Zr₃PtNiAgAl₃ (P6̄2m) | r2SCAN-L | D(E) averaged from about 0.4 eV below to about 0.4 eV above E_F 0.542 states/eV per atom
AuGaS₂ (P4₂/m) | mBJ | computed min. direct gap 4.056 eV
In₃Se₄ (R3̄m), -1.2% [11̄00] uniaxial strain | r2SCAN+D3(BJ) | computed band gap 0.0 eV [experimental value: In3Se4 (phase not stated): optical gap 0.55 eV (approximate, self-doped n-type)]
Ni2Ge (P-62m), -1% biaxial strain in the (0001) plane | DFT-PBEsol | V/N 12 Å³/atom
Al₂Ga₂P₃As (P3m1) | TASK | computed min. direct gap 2.411 eV
Sn₃S (Pmm2) | rMS-RPBEl (remark: doubtful) | D(E) averaged from about 0.2 eV below to about 0.2 eV above E_F 0.382 states/eV per atom | average band velocity magnitude at E_F 7.551 10⁵ m/s
CrNi₂ (Pnma) | DFT-HSE06 | D(E) averaged from about 0.4 eV below to about 0.4 eV above E_F 0.633 states/eV per atom
LaMo2SiGeC (P4mm) | PET-OMat-S (machine-learned potential) | bulk modulus K 152 GPa
Sn2Ta2O7 (C2/m) | DFT-HSE06 | computed min. direct gap 2.848 eV
RuPt₂PdSi₄ (Pm) | DFT (LDA) | D(E) averaged from about 0.2 eV below to about 0.2 eV above E_F 0.290 states/eV per atom
Cr₅Ni (Cmmm) | DFT-PBEsol (remark: doubtful) | ΔE_f 0.1 eV atom⁻¹
MoAlO₂ (R3̄m), external pressure of 4 GPa | DFT-PBEsol | D(E) averaged from about 0.2 eV below to about 0.2 eV above E_F 0.246 states/eV per atom | average band velocity magnitude at E_F 6.804 10⁵ m/s
Rb2MoOCl5 (I4mm), -1% biaxial strain in the (110) plane | DFT (LDA) | magnetization M 0.1 μ_B/atom
YZn3Al2 (Cmmm) | BEEF-vdW | ΔE_f -0.2 eV atom⁻¹
KCd₂Zn₂As₃ (R3̄m) | PBEsol0 | computed band gap 1.1 eV
Nb₃Ru₄Al (R3̄m) | DFT-HSE06 | Voigt–Reuss–Hill shear modulus 72.03 GPa | Young's modulus E in the Hill approximation 197.9 GPa | elastic stiffness coefficient c11 411.3 GPa | elastic stiffness coefficient c12 193.2 GPa | elastic stiffness coefficient c13 189.9 GPa | elastic stiffness coefficient c33 388.2 GPa